| Formula | Space group | System | experimental value | Functional | Remark | Result |
|---|---|---|---|---|---|---|
| Mg3Hg12RuS16 | No. 42 | (010)-oriented surface | - | r²SCAN+rVV10 | - | surface energy 0.45 J/m2 |
| Co6Sn2B | Fm-3m | (331) surface | - | DFT (r2SCAN) | - | E_vac − E_F 4.33 eV |
| TiVB4 | No. 71 | - | - | DFT (r2SCAN) | - | modulus of rigidity (G) 263 GPa; Young's modulus E 599 GPa |
| C15 YCo2 | - | neutral vacancy on the Y sublattice | - | DFT (r2SCAN) | - | vacancy-induced Δμ_tot 3.09 μB |
| Hg2BeTe3 | No. 36 | - | - | derived from a search for surface states (r²SCAN) | - | surface band gap as a percentage of the bulk gap at the semi-local level 100 % |
| Ti11B24As | No. 166 | (01-11)-oriented surface | - | DFT (r2SCAN) | - | surface energy 2.77 J/m2 |
| IrSb2 | No. 205 | - | IrSb2 (arsenopyrite, P21/c): density = 11.17 g/cm³ (298 K) | DFT (r2SCAN) | - | ρ_calc 10.80 g/cm^3; E_compound − E_competing phases 155 meV/atom; crystal binding energy relative to isolated atoms 4.33 eV/atom; density of states at the Fermi energy 0.85 per eV per atom |
| Nb5GaSn2 | No. 140 | (210)-oriented surface | - | DFT (r2SCAN) | - | E_vac − E_F 3.89 eV |
| M'-LuTaO4 | P2/c | (11-1) surface | - | r²SCAN+U | - | surface energy 1.03 J/m2 |
| SnAsTe3 | No. 160 | - | - | r²SCAN+D4 | - | ρ_calc 6.37 g/cm^3; E_compound − E_competing phases 27 meV/atom; density of states at the Fermi energy 0.47 per eV per atom |
| Sr9Ca17SnO27 | No. 160 | (01-12)-oriented surface | - | DFT (r2SCAN) | - | surface energy 0.61 J/m2 |
| Er2HfS5 | No. 62 | - | - | HSE06 with spin-orbit coupling where it matters, averaged at 300 K, over all directions | without spin-orbit coupling | ⟨m_h*⟩ (HSE06) 0.73 m₀ |